orthorhombic RhPS (010) surface (space group Pca21, #29), S-terminated, with Rh beneath, from the bulk band edges | HSE | conduction band minimum below the vacuum level 3.9 eV
orthorhombic Ca3Sn2O7 (010) surface (space group Cmc21, #36), terminated by 4 O, with 3 O beneath, from the bulk band edges | r²SCAN | E_vac − E_VBM 6.5 eV
tetragonal La2Rh2In (201) surface (space group P4/mbm, #127), Rh-terminated, with La beneath | r²SCAN | mean of the two principal surface stresses (tension positive) 0.9 N/m
rhombohedral SrLaAsSe (space group R3m, #160), V_Sr defect, in the growth limit that most favours this defect | r2SCAN+rVV10 with HSE06 band edges | E_form (E_F at midgap) 2.50 eV